Simulation summary

Q: What does DFT-r2SCAN give for NaY2ScS4(010) in C2/m, monoclinic (7.7 Å thin film)?
A: The electron work function is 2.71 eV.

Task: estimate the DFT (LDA) result for D019 trititanium aluminide(0001) (9.2 Å thin film).
Answer: electron work function 4.46 eV